First-principles data

When an O vacancy with added H near the interface of SiO2 on the polar faces of 4H-SiC (model 3) (0.8 Å into the amorphous SiO<sub>2</sub> from interface 1, the Si face (0001) of 4H-SiC against SiO<sub>2</sub>) is calculated with HISS (remark: one site in one model; one charge is only metastable; the passivant doesn't stay bonded at the defect; the same calculation in HSE06 missed its lab check), the position of the +3/+2 charge transition level relative to the valence-band maximum of 4H-SiC is -0.33 eV, the position of the +3/+1 charge transition level relative to the valence-band maximum of 4H-SiC is -0.70 eV and the position of the +2/+1 charge transition level relative to the valence-band maximum of 4H-SiC is -1.06 eV.